Calculated properties

Compound, System, Theory, Remark, Result
amorphous In-Zn oxide (In:Zn = 1:2), "O atom (bonded to 4 Zn; 3.62 Å from the defect) at interstitial H (charge -1; as H on metal; nearest metals Zn at 1.7 Å, Zn at 2.0 Å, In at 2.0 Å, In at 2.8 Å and Zn at 3.3 Å)", HSE06 on r2SCAN geometries, such values missed their lab check; a learned potential made the glass; it may ionize in a larger cell; usually not the lowest form at this charge, ¹⁷O quadrupole coupling constant (C_Q) 2.09 MHz
monoclinic gallium(III) oxide, "defect pair of substitutional Fe on the Ga site and substitutional S on the O site (Fe_Ga–S_O), charge +2, spin 5/2, on the O site with 3 Ga at a mean 1.91 Å and the Ga site with 6 O at a mean 2.00 Å, about C1 symmetry, nucleus: O with 2 Ga at 1.85 to 1.87 Å and 1 Fe at 1.94 Å, 1.94 Å from the atom with the most spin", HSE06 hybrid DFT, -, ¹⁷O A-tensor eigenvalue of smallest magnitude -11.5 MHz; oxygen-17 hyperfine interaction tensor eigenvalue with the middle absolute value -15.4 MHz; ¹⁷O A-tensor eigenvalue of largest magnitude -17.7 MHz; core-polarization contribution to the ¹⁷O isotropic hyperfine coupling constant 3.05 MHz
OH-terminated α-cristobalite SiO2(101) with 4.9 single Si-OH groups per nm², "band of the umbrella of CH3 bonded to Si (3 modes per cell) at the reacting site before the step O-SiMe3* + Sn(NMe2)4 → O-Sn(NMe2)3* + SiMe3(NMe2) (earlier: SiMe3(NMe2) binds at O-H and loses NMe2 as HNMe2), cell area 1.6 nm²", DFT (PBEsol), not checked against measurements, IR intensity per cell from the dynamic dipole normal to the surface 20 km/mol
"thermal ALD of Cu on Cu(111) from Cu(acac)2, then Zn(C2H5)2", "doses: 10 Pa for 2 s then 100 Pa for 10 s, with 5 s purges, acac: acetylacetonate", a mean-field microkinetic model on rev-vdW-DF2 (worse than guessing on published processes), "this model missed its lab check; the precursor already loosens a ligand as it lands; the model has no sink for the precursor's carbon, so any that stays limits growth; self-limited growth; the outcome rests on a by-product's vapour pressure, which is very unsure", net growth per cycle (GPC) of Cu at 100 °C 4.1 atoms/nm²
"NH2/NH-terminated β-Si3N4(0001) (6.0 NH2 nm⁻², 6.0 NH nm⁻²)", "band of the rock of CH3 bonded to N (mixed with the N-C stretch of CH2 bonded to C and N; rock of CH3 bonded to C; the higher in wavenumber of 2 such; one mode per cell) at the reacting site after the step N-Hf(NH2)(NEtMe)2* + NH3 → N-Hf(NH2)2(NEtMe)* + HNEtMe (earlier: Hf(NEtMe)4 binds at N-H and loses NEtMe as HNEtMe, then NH3 replaces the grafted group's NEtMe with NH2, releasing HNEtMe), cell area 1.5 nm²", rev-vdW-DF2, not checked against measurements; the product may have lower forms, IR intensity per cell from the dynamic dipole normal to the surface 8.4 km/mol
the reaction Ru(CH2CHCHCH2)(PhEt)* + O* → Ru(CH2CHCHCH)(PhEt)* + OH* on Ru(10-15) precovered with 5.9 O per nm², "1.69 nm² cell, PhEt: ethylbenzene", rev-vdW-DF2, "this method missed its lab check on clean surfaces' barriers; the layer rearranges into a higher form than its reference, and a lower one may exist; the search may have missed a lower arrangement of the layer", activation barrier from reactants adsorbed at infinite separation 1.16 eV
Br:CdS in the wurtzite (P6₃mc) phase at [Br] = 1.2×10²¹ cm⁻³ (6.25% of the S sites), "periodic doping, neutral charge state, lattice vectors held at pristine r2SCAN+rVV10 values, SOC off", r2SCAN meta-GGA, not checked against measurements, electron–dopant scattering potential (rms matrix element × cell volume) for states 0.47 Å⁻¹ apart and 0.85 eV from the band edge 49 eV Å³
"OH-covered monoclinic HfO2(-111) (2.3 terminal OH nm⁻², 2.3 bridging OH nm⁻²)", "band of the O-H stretch of OH bonded to two Hf (one mode per cell) at the reacting site after the step O-H* + O-MoO2Cl* → (O)2MoO2* + HCl (earlier: MoO2Cl2 binds at O-H and loses Cl as HCl), cell area 1.3 nm²", DFT (PBEsol), "such values missed their lab check in r2SCAN+rVV10; other bonds also changed, which the equation doesn't show; the product may have lower forms", harmonic frequency 3733 cm^-1
hydroxyl-covered hexagonal La2O3(0001) bearing 10.0 OH groups per square nanometer, "O atom (bonded to H and C; donating an H bond to O) of intact adsorbed acetic acid, surface coverage 0.83 nm⁻²", HSE06 ΔSCF on r2SCAN+rVV10 geometries, "its lab check passed, but had no case like this; one of several forms of this termination; the surface is metastable, as it has a lower form; the substrate's O line converged slowly; at best metastable, as a reacted form is lower; a bond of the surface opens; a little less sure, as it converged slowly", XPS chemical shift of O 1s from the substrate component 3.64 eV
(001) surface of SnF4, "reaction Sn(CF3COO)* + 3 F* → Sn vacancy + SnF3(CF3COO)(g) at a top Sn atom (originally bonded to 6 F), 1.65 nm² surface cell", ωB97M-V//r2SCAN+rVV10, not checked against measurements, desorption energy of the volatile etch product 4.22 eV
alpha-aluminum oxide, "defect pair of substitutional Ga on the Al site and substitutional Y on the Al site (Ga_Al–Y_Al), charge +1, spin 1/2, about C1 symmetry, nucleus: Al with 6 O at 1.80 to 2.02 Å, 2.0 Å from the atom with the most spin", HSE06 hybrid DFT, -, e²qQ/h of ²⁷Al 4.72 MHz; electric field gradient asymmetry parameter 0.81; net spin within the atom's Voronoi cell -0.006 electrons; atomic s spin population ρ_s (PAW sphere) -0.001 electrons; integrated p spin density inside the atomic PAW sphere -0.003 electrons; N_d↑ − N_d↓ in the atom's PAW sphere -0.002 electrons
an O vacancy near the interface of amorphous Al2O3 on β-Ga2O3(-201), "6.0 Å into the β-Ga2O3 from interface 1, total charge +2, reaction: H in the O vacancy + H on a nearby anion → the vacancy + H2", r2SCAN + harmonic transition-state theory, one path at one site in one model; only H's modes are counted; no tunnelling; not checked against measurements, "forward kinetic isotope effect, k_H/k_D, at 125 °C 3.1; forward kinetic isotope effect, k_H/k_D, at 400 °C 2.1; KIE (k_H/k_D) of the reverse reaction at 125 °C 2.2; KIE (k_H/k_D) of the reverse reaction at 400 °C 2.0"
Ni(111) with adsorbed MoCl5 and no other surface species or termination layer, "non-dissociative adsorption, θ = 1.20 nm⁻²", rev-vdW-DF2, -, closest bonding distance of adsorbate Mo to surface Ni 2.34 Å
amorphous In-Ga oxide (In:Ga = 3:1), "In atom (neighbours O at 2.06, 2.13, 2.16 and 2.19 Å; H at 1.87 Å; nearest metal Ga at 3.14 Å; 1.87 Å from the defect) at interstitial H (charge -1; as H on metal; nearest metals In at 1.9 Å, In at 2.0 Å, Ga at 2.7 Å, In at 3.2 Å and In at 3.2 Å)", r2SCAN meta-GGA, "not checked against measurements; a learned potential made the glass; usually not the lowest form at this charge; includes a lasting rearrangement of the glass; without the cell's charged background, about 0.2 eV higher per unit of positive charge; with the core hole its sign may differ", initial-state chemical shift of the In 1s binding energy from its mean in the defect-free film 0.21 eV; initial-state chemical shift of the In 1s XPS binding energy from the same atom's defect-free value -0.19 eV
ScBr3* dissociation to ScBr2* and Br* on the Al/Sc-terminated Al3Sc(111) surface at a preadsorbed CH3 coverage of 8.6 nm⁻², surface cell area 1.16 nm², optB88-vdW//rev-vdW-DF2, "the same calculation in rev-vdW-DF2 missed its lab check on clean surfaces' barriers; the layer rearranges into a higher form than its reference, and a lower one may exist; the barrier may be too high, as the path starts above the reactants' lowest state; the saddle has no imaginary mode on a rigid slab", activation energy from the adsorbed reactant 1.97 eV
the gas-phase ligand exchange PtH(MeCp)(CH3)2 + SiH4 → PtH2(MeCp)(CH3) + SiH3CH3, -, ωB97M-V on a saddle from the learned potential OrbMol-v2, not checked against measurements; DFT didn't confirm this saddle, singlet transition-state energy without ZPE relative to the free reactants 160.9 kJ/mol